First-principles data

Compound & Symmetry & System & Theory & Remark & Result \\
\hline
an extra Mn atom in hydrogenated amorphous silicon carbonitride (SiCN:H) with 39% H & - & charge +3, mean over cells' lowest sites & r²SCAN & the glass is a bond-switching model; charge or spin leaves the guest in some cells & atoms-in-molecules (AIM) charge on Mn 1.40 e; total magnetic moment 4 μB \\
NbB2 & P6/mmm & Mn on B's site & r²SCAN & - & partial charge on manganese from Bader analysis -0.41 e; magnetic moment on the Mn atom 0 μB; relaxation volume ΔV$_{rel}$ 8.0 Å3; closest Mn-B contact 1.91 Å \\
ditungsten nitride (W$_2$N) & I4$_1$/amd & Mn hopping between interstitial positions & r²SCAN & - & Bader charge on Mn at the saddle point 0.22 e; local magnetic moment on Mn in the transition state 1.23 μB; saddle-point relaxation volume 17.8 Å3; shortest Mn-N interatomic distance at the saddle point 2.06 Å; shortest Mn-W interatomic distance at the saddle point 2.13 Å \\
iridium oxide (IrO$_2$) & P4$_2$/mnm & vacancy-mediated migration of Mn, replacing iridium, with an iridium-site vacancy as its partner & r²SCAN & - & Bader charge on Mn in the most stable configuration 1.97 e; magnetic moment of Mn in the lowest-energy state 2.65 μB; defect-induced volume change upon relaxation, lowest-energy state -7.6 Å3; d$_{min}$(Mn-O) in the lowest-energy configuration 1.79 Å \\